compound & space group & system & functional & remark & ΔE_sub [eV] \\
\hline
Cd₂HgSe₂Te & P3m1, trigonal & S-for-Te substitution, 1/4 substitution & PET-OMat-S (machine-learned potential) & - & -0.1 \\
Cr3Si & Pm-3n & Pt substituting for Si, 1 in 8 & rev-vdW-DF2 & doubtful: it includes the strain energy of another functional's geometry & 1.3 \\